First-principles data

Task: estimate the r2SCAN meta-GGA result for CaIrSi in P213.
Answer: total magnetic moment per atom 0.00 μB/atom

Q: What does r2SCAN+rVV10 give for InGa3Te4(30-2) surface in Pm (remark: may be polar)?
A: The surface energy per unit area is 0.24 J/m2.

Task: estimate the r2SCAN meta-GGA result for Co2NiAl3(11-20) surface in P-3m1 (remark: on (11−20), nearest to Co).
Answer: dissociative chemisorption energy of CH4 with fragments on neighbouring sites at the r²SCAN level 0.26 eV

Task: estimate the r2SCAN+U result for TiTaVO6 in P42nm.
Answer: shear modulus 93 GPa and E-modulus 247 GPa